Compound; Case; Method; Remark; C_Q(¹⁷O) [MHz]
InGaZnO₄ quenched into the amorphous state at 270 K ps⁻¹; "O atom (bonded to 2 Ga and 1 Zn; 2.63 Å from the defect) at an O vacancy holding one H (charge +1; as H on metal; the missing O was bonded to 1 In and 3 Zn; nearest metals Zn at 1.9 Å, Zn at 2.3 Å, In at 2.6 Å, Zn at 2.9 Å and Ga at 3.2 Å)"; HSE06 on r2SCAN geometries; "such values missed their lab check; a learned potential made the glass; includes a lasting rearrangement of the glass"; 6.10